DFT results

DFT-r2SCAN run on Cu2 Mg1 Sr1 [Pmmn] finished: abs. cross section per particle volume (small sphere in water, 400–700 nm) = 37 μm²/μm³, abs. cross section per particle volume (small sphere in water, 700–1350 nm) = 3.7 μm²/μm³
r²SCAN+rVV10 run on Ag1 B1 Se2 [P-1] finished: stiffness coefficient c44 = 10.0 GPa, stiffness coefficient c55 = 10.7 GPa, stiffness coefficient c66 = 13.6 GPa, stiffness coefficient c14 = -2.6 GPa, stiffness coefficient c15 = -0.3 GPa, stiffness coefficient c16 = 0.8 GPa
DFT-r2SCAN run on Ac1 As1 O2 Ti1 [Cmcm] finished: bulk modulus B = 123 GPa
DFT-r2SCAN run on Al1 Ga2 Y1 Zn1 [I-4m2] finished: absorptive part of the interband relative permittivity at 3 eV = 18, absorptive part of the interband relative permittivity at 5 eV = 7.8
DFT-r2SCAN run on Al3 Ba2 Ga1 [Pmm2] finished: N(E_F) = 0.43 per eV per atom
DFT-r2SCAN run on Al4 Ca1 Gd1 Ni2 [Amm2] finished: per-atom electron population of the occupied Gd(5d) states = 2.3, centre of gravity of the occupied Gd 5d states with respect to the Fermi energy = -2.16 eV, per-atom electron population of the occupied Gd(4f) states = 7.0, centre of gravity of the occupied Gd 4f states with respect to the Fermi energy = -5.26 eV, per-atom electron population of the occupied Ni(3d) states = 8.9, centre of gravity of the occupied Ni 3d states with respect to the Fermi energy = -2.12 eV
DFT-r2SCAN run on Cs2SnF6 [P-3m1] finished: bulk modulus B = 25 GPa
DFT-r2SCAN run on Mo1 O8 Pa1 Y2 [Cmmm] finished: spacing between the uppermost valence band and the next one of like spin = 1.94 eV
DFT-r2SCAN run on O8 Tb1 Tl1 W2 [C2/c] finished: VB1–VB2 splitting = 0.09 eV
r²SCAN + SOC run on Ir1 Na1 O6 Rb2 [Fm-3m] finished: VB split-off energy = 0.019 eV, spin-orbit-induced spin splitting in the valence band = 0.00 meV, linear-in-k valence-band spin-splitting parameter = 0.00 eV Å, magnitude of the conduction-band spin splitting = 0.00 meV, spin-splitting coefficient α_CB = 0.00 eV Å
DFT-r2SCAN run on Ca2VN3 [C2/c] finished: electron mass parallel to the a-axis = 0.84 m₀, m_e*[010] = 4.1 m₀
r²SCAN+rVV10 shifted to the HSE06 gap run on Bi1 La3 S6 [Cmc21] finished: refractive index n (λ → ∞) = 2.61, electronic contribution to the dielectric constant = 6.81, refractive index at a wavelength of 589 nm = 2.86, optical birefringence (λ → ∞) = 0.192, Δn(589 nm) = 0.280, direct absorption onset at α = 1 μm⁻¹ = 2.59 eV
r²SCAN+U+rVV10 shifted to the HSE06 gap run on Ca3VI8 [R-3m] finished: direct absorption onset at α = 1 μm⁻¹ = 4.64 eV, theoretical onset–gap separation (E_onset − E_gap) = 0.72 eV, direct absorption onset at α = 10 μm⁻¹ = 5.41 eV, direct absorption coefficient at 589 nm = 0.00 per μm, ideal solar cell efficiency for a 0.5 μm thick absorber with direct absorption only = 0.0 %
DFT-r2SCAN run on elpasolite Rb2KGaF6 finished: average QTAIM charge of Rb = 0.92 e, average QTAIM charge of K = 0.88 e, average QTAIM charge of Ga = 2.18 e, average QTAIM charge of F = -0.82 e
GW (G0W0@r²SCAN) run on BaAuF6 [P-1] finished: theoretical bandgap energy = 3.6 eV
DFT-r2SCAN run on Y3Au2Al7 [R-3m] finished: average volume of yttrium atoms by Bader partitioning = 16.8 Å3, average volume of gold atoms by Bader partitioning = 28.8 Å3, average volume of aluminum atoms by Bader partitioning = 17.6 Å3